{"compound": "Y2ScAlO6", "space_group": "R-3, no. 148", "system": "(11-20) slab, 8.2 Å film", "method": "LDA", "remark": "doubtful: it includes the strain energy of another functional's geometry", "surface energy per unit area [J m⁻²]": 1.51}